DFT results

Task: estimate the r2SCAN meta-GGA result for Y(Zr)-Ti(Hf) in ordered Hf0.5Zr0.5O2 in Pc, No. 7 (polar orthorhombic phase, Hf and Zr in alternate (001) planes, charge -1, atom: Y with 8 O at 2.18 to 3.04 Å, part of the defect).
Answer: ground-state Bader charge of Y 2.24 e